MgSe2 (C2/m, monoclinic), (100) surface plane, 9.2 Å film; HSE; valence band maximum below the vacuum level: 5.7 eV
Hf2Sn2S5Se3 (P3m1, trigonal), neutral point defect Hf(i), 48-atom cell, from the pure elements; PET-OMat-S (machine-learned potential) (remark: doubtful: it includes the strain energy of another functional's geometry); ΔE_f: -1.1 eV
Nb3Mo13 (Pm-3m, cubic); HSE; electronic density of states near the Fermi level (within about 0.4 eV): 0.381 states/eV per atom
NbSnTeS2Se (Cm); r2SCAN+D3(BJ) (remark: doubtful: the cell and its end members may not have kept one structure); energy relative to the composition-weighted average of NbSnS3Se and NbSnTe3Se in their Pm forms: 30.64 meV per atom
Na2TcI6 (R-3, rhombohedral), free-standing 2D crystal, 2 layers; LDA; electron work function: 6.0 eV
tetragonal silver indium selenide, point defect Ta(Ag), 1 in 8; SCAN+rVV10 (remark: doubtful: the moment doesn't fit the electron count, so bands are partly filled on this k-mesh); total magnetic moment per cell: 0.815 μ_B; highest spin moment of any atom: 0.672 μ_B
Fe13Ge3 (Pm-3m, cubic); r²SCAN; electronic density of states near the Fermi level (within about 0.4 eV): 0.667 states/eV per atom; spin polarisation in the vicinity of the Fermi level: -42.27 %; highest spin moment of any atom: 2.761 μ_B
CaBiO2I (Cmcm, orthorhombic); HSE12; calculated E_gap: 4.1 eV
Fe5Rh (C2/m, monoclinic), (100) surface plane, 4.3 Å film; GGA-PBEsol; electronic density of states near the Fermi level (within about 0.2 eV): 1.351 states/eV per atom; spin polarisation in the vicinity of the Fermi level: -66.10 %; highest spin moment of any atom: 2.990 μ_B
Nb2Te3 (C2/m, monoclinic), (100) surface plane, 18.6 Å film; v2-sregTM; electronic density of states near the Fermi level (within about 0.2 eV): 0.559 states/eV per atom
ordered Rb0.8K0.2F (I4/m, tetragonal), (001) surface plane, 11.1 Å film; SCAN+rVV10; electron affinity (EA): 0.4 eV
La3Cu (Imm2); PET-MAD-S 1.6 (machine-learned potential) (remark: without LO-TO splitting); top zone-centre optical mode: 127 cm-1
Ti2Ni2Zn3 (R-3m, rhombohedral), (0001) surface plane, 12.4 Å film; vdW-DF2; electronic density of states near the Fermi level (within about 0.2 eV): 0.634 states/eV per atom
HCoOCl (P6_3mc, hexagonal), (11-20) surface plane, 4.9 Å film; r2SCAN+rVV10 (remark: doubtful: it includes the strain energy of another functional's geometry); γ_surf: 0.6 J m-2
PtCu3 (Pm-3m); GGA-PBEsol; atomic volume: 12 Å³/atom
PdAl3 (P2_1/m, monoclinic); GGA-PBEsol; electronic density of states near the Fermi level (within about 0.4 eV): 0.280 states/eV per atom
ZnCr2Te4 (Fd-3m, cubic), neutral point defect V(Zn), 28-atom cell, from the pure elements; LDA (remark: doubtful: it includes the strain energy of another functional's geometry); ΔE_f: 1.0 eV
HfCrSi (Pnma, orthorhombic); GGA-PBEsol; ΔH_f: -0.6 eV atom⁻¹
Hf3Pd3Zn2 (P63/mcm); HSE (remark: doubtful: the average over energy may be far from the value at the Fermi level itself, and can even change the other way); electronic density of states near the Fermi level (within about 0.4 eV): 0.511 states/eV per atom
Ca2AgBiSe4 (P2/m, monoclinic), neutral point defect V(Ca) (site 2 of 2), 32-atom cell, from the pure elements; MACE-MPA-0 (machine-learned potential); ΔE_f: 4.6 eV
Fe4RuSi7 (I4/mmm, tetragonal), middle pair; SCAN; electronic density of states near the Fermi level (within about 0.4 eV): 0.476 states/eV per atom; spin polarisation in the vicinity of the Fermi level: -6.36 %; total magnetic moment per cell: 3.428 μ_B; highest spin moment of any atom: 0.765 μ_B
V5Cr4 (I4/mmm), (110) surface, 12.3 Å film; HSE (remark: doubtful: it includes the strain energy of another functional's geometry); γ_surf: 3.1 J m-2
In4Ga2AlP7 (Cm, monoclinic), neutral point defect Al(P) (site 3 of 7), 42-atom cell; GGA-PBEsol (remark: doubtful); total magnetic moment per cell: 0.265 μ_B; highest spin moment of any atom: 0.037 μ_B
GaAl5P3Sb3 (Pmm2, orthorhombic); GGA-PBEsol; G_VRH: 36.19 GPa; Young's modulus E in the Hill approximation: 91.82 GPa; isotropic Poisson ratio (VRH): 0.269; Vickers hardness H_V from an empirical formula: 5.465 GPa; longitudinal wave velocity of the polycrystalline aggregate: 5.513 km/s; polycrystalline transverse sound velocity: 3.101 km/s
Co3Ni3Si4 (Pmm2), neutral Ni vacancy (next to 2 Co, 3 Ni and 6 Si), 30-atom cell, from the pure elements; GAM (remark: doubtful: it includes the strain energy of another functional's geometry); ΔE_f: 2.5 eV
PbCdSn2S4 (Pm, monoclinic); LDA (remark: doubtful: the gap is so narrow that the bands may be crossed or inverted); calculated direct gap E_g,dir: 0.240 eV
ZrIrPt2 (P4/mmm, tetragonal), point defect Nb(Zr), 1 in 8; r²SCAN; electronic density of states near the Fermi level (within about 0.4 eV): 0.492 states/eV per atom
LaPt2ZnSi (P4/nmm, tetragonal), (100) surface plane, 4.2 Å film; vdW-DF2; electronic density of states near the Fermi level (within about 0.2 eV): 0.583 states/eV per atom
SrCuSeF (P4/nmm, tetragonal), (100) surface plane, 8.0 Å film; r²SCAN; γ_surf: 0.6 J m-2
YC (yttrium monocarbide) (C2/m, monoclinic), (010) surface plane, 8.7 Å film; r²SCAN; electronic density of states near the Fermi level (within about 0.2 eV): 0.733 states/eV per atom
Ca2MgWN4 (Pmn2_1, orthorhombic); HSE; lattice parameter a: 7.061 Å; unit-cell parameter b: 6.399 Å; cell length c: 5.451 Å; D_calc: 4.643 g cm⁻³; mean nearest-neighbour (NN) spacing: 1.988 Å; minimum nearest-neighbour distance: 1.833 Å
Sr2Cu3InGe4 (P-4m2, tetragonal), point defect Ga(In), 1 in 4; BEEF-vdW; electronic density of states near the Fermi level (within about 0.4 eV): 0.329 states/eV per atom